Within DFT-r2SCAN, germanium substituting for aluminum paired with an aluminum monovacancy (Ge_Al–V_Al) in alpha-alumina (#167) (charge state -2) (remark: such values missed their lab check, which had only other elements) is found to have an initial-state shift in Al 2p core-electron binding energy (ΔCEBE) from its perfect-crystal value, for a single atom 1.1 Å from the defect center of -0.74 eV, an initial-state shift in Al 2p core-electron binding energy (ΔCEBE) from its perfect-crystal value, for a single atom 5.5 Å from the defect center of -1.35 eV and an initial-state shift in Al 2p core-electron binding energy (ΔCEBE) from its perfect-crystal value, for a single atom 5.9 Å from the defect center of -0.93 eV.